At the DD-r²SCANH with spin-orbit coupling level, TiHf2O6 in Pbcn shows a difference between the lowest direct and fundamental band gaps (E_dir − Eg) in DD-r2SCANH of 0.01 eV.
At the r²SCAN+rVV10, from the optical spectrum level, Li15Mg9Pd11AgSn12 in P3m1 shows a ħω_p (Drude) of 5.88 eV.
At the HSE06 hybrid DFT level, BeZnSi2N4 in Pc shows a theoretical direct gap Eg^dir of 6.09 eV and a calculated density of 4.15 g/cm3.
According to r2SCAN meta-GGA, W2Ta3B12 in R-3m has a ΔHf of -0.5 eV atom⁻¹.
According to DD-r²SCANH with spin-orbit coupling, AuCs3Si4 in Pmmn has a difference between the lowest direct and fundamental band gaps (E_dir − Eg) in DD-r2SCANH of 0.13 eV.
At the phonons alone in PBEsol, at 300 K level, CsCl-type CaPd in Pm-3m shows an electron MFP at 300 K of 22.1 nm.
According to r2SCAN meta-GGA, CdSbO2Br in Cmcm has a ΔHf of -1.2 eV atom⁻¹.
At the HSE06 hybrid DFT level, MoB2O6 in C2 shows an atomic volume of 17 Å3/atom.
According to r2SCAN meta-GGA, V4Ba6SeS15 in Cc has a calculated density of 3.45 g/cm3, an energy above the convex hull of competing phases of 15 meV atom⁻¹ and a cohesive energy per atom of 4.67 eV atom⁻¹.
At the r²SCAN+rVV10 level, In3TlCd7KRb2Sb13 in Cm shows a shear modulus of elasticity of 19 GPa and an elastic modulus (E) of 49 GPa.
At the r²SCAN+rVV10 level, Na3LiFeH6 in R-3c shows an atomic volume of 10 Å3/atom.
At the DFT (PBEsol) level, Mo2VLa2TlO12 in C2/c shows a ΔHf of -2.5 eV atom⁻¹.
At the r2SCAN meta-GGA level, CoTc in Pmma shows a maximum atomic magnetic moment μ_max of 1.32 μB, a μ_0M_s of 0.00 T, a modulus of the electron spin polarization P(EF) of 0.00 % and an energetic preference for ferromagnetism over the lowest-lying alternative ordering of -53.7 meV per magnetic atom.
At the r2SCAN meta-GGA level, ScAl14N15 in Cmc21 shows an atomic volume of 11 Å3/atom.
According to r2SCAN meta-GGA, an Ag4Ca3I10(101) slab in P-1 has a surface energy per unit area of 0.1 J/m^2.
At the r2SCAN meta-GGA level, TiGe7O16 in Cmmm (temperature: 300) shows a phonon thermal conductivity along the c axis at 300 K from r2SCAN Boltzmann transport calculations of 31.04 W/mK.